| Crystal | Case | Functional | Remark | Result |
|---|---|---|---|---|
| freestanding ZrO2 membrane with (-111) faces and 3 cation layers, derived from the monoclinic P21/c polymorph | O → 2 F substitution, 4 per 44 Å² on each side | HSE06 on r2SCAN+rVV10 geometries | not checked against measurements; the k-mesh can miss a band edge | ionisation energy (mean of both faces) 10.81 eV; electron affinity (mean of both faces) 4.92 eV; theoretical band gap (counting any surface states) 5.89 eV |
| free-standing Hf0.5Zr0.5O2 slab (parent phase: polar orthorhombic Pca21, orientation: (110), cation layers: 5) | polar axis: c, ordering: alternate Hf and Zr planes, adsorbates: none | HSE06 on r2SCAN+rVV10 geometries | this method missed its lab check; the k-mesh can miss a band edge | ionisation energy (from the bulk band edge, face with the higher vacuum level) 7.12 eV; ionisation energy (from the bulk band edge, face with the lower vacuum level) 6.84 eV |
| isolated slab with 5 metal-atom layers built from bulk P42/nmc HfO2 in the (101) orientation | indexing cell 3.6 Å × 3.6 Å × 5.2 Å, H2O uptake of 4 per 45 Å² per side | r2SCAN+rVV10 | not checked against measurements; it may have no barrier to the lower form; some molecules are loosely bound and turn easily; sensitive to the arrangement of H; only metastable; the k-mesh can miss a band edge | ionisation energy (face with the higher vacuum level) 5.90 eV; ionisation energy (face with the lower vacuum level) 5.66 eV; electron affinity (face with the higher vacuum level) 1.20 eV; electron affinity (face with the lower vacuum level) 0.96 eV; theoretical band gap (counting any surface states) 4.71 eV |